Calculated properties

According to r2SCAN, the (010) surface plane of CaRh5P3 (Cmcm) has a surface energy of 1.46 J/m2.
At the r2SCAN+rVV10 level, MgAlO(PO4) (P21/c) shows a lowest optical vibration at Γ of 82 cm⁻¹ and a highest vibration at Γ, with the longitudinal shift of 1222 cm⁻¹.
According to r2SCAN, Sc2Mg (Cmcm) (remark: the magnetic order is undecided) has a largest atomic moment of 0.32 μB, a magnetisation of 0.17 T, a size of the spin polarisation at Fermi level of 9 % and a lead of parallel spins over the best other order of 2 meV per magnetic atom.
At the r2SCAN level, the (001) surface plane of MgZr3O (Cmcm) shows a surface energy of 1.54 J/m2.
According to diffusion Monte Carlo on cohesion (with LDA's fixed nodes), SrZrSi2O7 (P2_1/c) has a cohesive energy by diffusion Monte Carlo of 6.636 eV per atom.
At the r2SCAN level, LiAlTiO4 (P4322) shows a shear modulus of 92 GPa and a Young's modulus of 230 GPa.
According to r2SCAN+rVV10, CdIn2GeN4 (I-42m) has a bulk modulus of 154 GPa.
At the r2SCAN level, LaNi2H6 (P6/mmm) shows a formation energy of -0.46 eV/atom.
At the r2SCAN level, Ti3Co5 (Cmmm) shows a calculated band gap of 0.00 eV.
According to HSE06, with r2SCAN's spin-orbit correction, CuAlGeTe4 (I-4) has a calculated band gap in the cell of 0.58 eV.
At the diffusion Monte Carlo on cohesion (with LDA's fixed nodes) level, LiMgPO4 (Pnma) shows a cohesive energy by diffusion Monte Carlo of 5.28 eV per atom.
At the HSE06 level, CaGaGeH (P3m1) shows a calculated band gap of 0.95 eV.
According to r2SCAN, alpha-barium pentafluoroaluminate has a magnetic moment of 0.00 μB/atom.
At the r2SCAN level, TiFeNi14 (P4/mmm) shows a density of 8.86 g/cm³, an energy above competing phases of 43 meV/atom, a cohesive energy of 4.76 eV/atom and a states at Fermi level of 1.13 per eV per atom.
At the r2SCAN level, Ti4ZnBi2 (I4/mcm) shows a largest atomic moment of 0.93 μB, a magnetisation of 0.41 T, a size of the spin polarisation at Fermi level of 25 % and a lead of parallel spins over the best other order of 13 meV per magnetic atom.
At the HSE06 level, AsTeSe2 (P1) shows a calculated least direct gap of 1.81 eV.